Simulation summary

GaAs (gallium arsenide), Pt<sub>Ga</sub>, total spin moment of 2 μB in the +1 charge state and 3 μB in the 0 charge state / r²SCAN (remark: the spin is unsure; such values missed their lab check) / spectral width of the emission at T = 0 K (e⁻ capture, initial q = +1): 0.09 eV
α-Al<sub>2</sub>O<sub>3</sub> (R-3c), Br<sub>O</sub>, overall spin moment 1 μB when the defect charge is +2, 0 μB when it is +1, metastable arrangement when it is +1 / DD-r²SCAN (remark: one charge is never the lowest (negative U); such values missed their lab check) / spectral width of the emission at T = 0 K (e⁻ capture, initial q = +2): 0.75 eV